Computed values

- hydrogen-terminated Si(110) surface, reaction H* + H* → H2(g) (recombinative desorption) at two top atoms that surface each other across a trough (Si-H and Ge-H), 1.25 nm² cell: r2SCAN+rVV10 R(H-H) in the transition-state geometry, new bond 0.77 Å, transition-state interatomic distance of the Si–H bond broken in the reaction 2.48 Å, transition-state interatomic distance of the Ge–H bond broken in the reaction 2.52 Å, lower bound on the size of the imaginary frequency along the reaction coordinate at the TS 265 cm^-1
- Si(100) (2×1) reconstructed surface with every dimer atom capped by one H, reaction Si-H* + BuSH → Si-SBu* + H2 (BuSH = butanethiol), 1.18 nm² cell: r2SCAN+rVV10 H-H separation at the saddle point (bond formed in the reaction) 1.17 Å, d$_{TS}$(S–Si) of the bond formed in the reaction 2.45 Å, Si–H separation at the saddle point for the bond that breaks 1.71 Å, S–H separation at the saddle point for the bond that breaks 1.52 Å, lower bound for the imaginary normal-mode frequency of the first-order saddle point 1098 cm^-1